Computed values

Within r2SCAN+rVV10 with HSE06 band edges, tetragonal Cu2ZnGeSe4(001) with a tetragonal PrOCl(001) overlayer (remark: 4f levels left out) is found to have an E_v(PrOCl) - E_v(Cu2ZnGeSe4) of -2.91 eV and an E_c(PrOCl) - E_c(Cu2ZnGeSe4) of 2.18 eV.

Within r2SCAN+rVV10 with HSE06 band edges, tetragonal Rb2HgO2(001) with a tetragonal BaTiO3(100) overlayer is found to have an E_v(BaTiO3) - E_v(Rb2HgO2) of 0.944 eV and an E_c(BaTiO3) - E_c(Rb2HgO2) of 0.836 eV.

orthorhombic Ca2SiO4(110) with a tetragonal CaMoO4(101) overlayer was studied in r2SCAN+rVV10 with HSE06 band edges, where its E_v(CaMoO4) - E_v(Ca2SiO4) equals -2.00 eV and its E_c(CaMoO4) - E_c(Ca2SiO4) equals -3.11 eV.

Fm-3m SrF2(111) on P4/nmm ThOTe(001) was studied in r2SCAN+rVV10 with HSE06 band edges, where its E_v(SrF2) - E_v(ThOTe) equals -4.07 eV and its E_c(SrF2) - E_c(ThOTe) equals 4.46 eV.

Within r2SCAN+rVV10 with HSE06 band edges, cubic PbSe(110) with a perovskite GdScO3(100) overlayer (remark: 4f levels left out) is found to have an E_v(GdScO3) - E_v(PbSe) of -2.71 eV and an E_c(GdScO3) - E_c(PbSe) of 3.26 eV.

rhombohedral Bi2Te2Se(0001) with a rhombohedral Bi2Te3(0001) overlayer was studied in r2SCAN+rVV10 with HSE06 band edges, where its E_v(Bi2Te3) - E_v(Bi2Te2Se) equals 0.0711 eV and its E_c(Bi2Te3) - E_c(Bi2Te2Se) equals 0.0363 eV.

Within r2SCAN+rVV10 with HSE06 band edges, hexagonal Li3P(10-10) with a rock-salt LiI(111) overlayer, lattice match 4 is found to have an E_v(LiI) - E_v(Li3P) of -2.17 eV and an E_c(LiI) - E_c(Li3P) of 1.51 eV.

P63mc ZnO(10-10) on P42/nmc HfO2(001) was studied in r2SCAN+rVV10 with HSE06 band edges, where its E_v(ZnO) - E_v(HfO2) equals 1.36 eV and its E_c(ZnO) - E_c(HfO2) equals -2.42 eV. In experiments on the interface of ZnO with HfO2, the conduction band offset is 2.29 eV (HfO2's edge is the higher).